First-principles data

ordered Ta₀.₅Nb₀.₅W(110) (space group P4/mmm, no. 123), film thickness 9.1 Å by r2SCAN → mean distance to the nearest neighbour 2.739 Å, distance between the film's outermost nuclei 6.829 Å, shortest distance between two atoms 2.726 Å